Calculated properties

W2FeCoP2 [Pmc21] | GGA-PBE | magnetic moment 0.00 μ_B/atom
indium orthovanadate-III | GGA-PBEsol | magnetic moment 0.00 μ_B/atom
cobalt silicide (Co<sub>8</sub>Si) [I4/mmm] | r²SCAN | magnetic moment 1.54 μ_B/atom
magnesium disulfate (MgS<sub>2</sub>O<sub>7</sub>) [P1] | HSE | magnetic moment 0.00 μ_B/atom
Na4WO5 [P-1] | GGA-PBE | magnetic moment 0.00 μ_B/atom
Li-Sr-Ca compound Li<sub>2</sub>SrCa<sub>3</sub> [P6/mmm] | r²SCAN | magnetic moment 0.00 μ_B/atom
Br<sub>6</sub>O<sub>2</sub>Rb<sub>8</sub> [I4/mmm] | r²SCAN+rVV10 | magnetic moment 0.00 μ_B/atom
barium cobalt oxide (Ba<sub>4</sub>CoO<sub>5</sub>) [P4/nmm] | PBE+U | magnetic moment 0.00 μ_B/atom